First-principles data

With PBEsol, we obtain for stannite-type Cu2CdGeTe4 (-1.6% axial strain in the [001] direction) a volume of 27.8 A^3/atom.
With vdW-DF3-opt1, we obtain for BaMgAsBr in P4/nmm a volume of 28.5 A^3/atom.
With r2SCAN, we obtain for FrKCl2 in R-3m a volume of 37.9 A^3/atom.
Calculations on LiSnGaF6 in P312 with PBEsol yield a volume of 13.2 A^3/atom.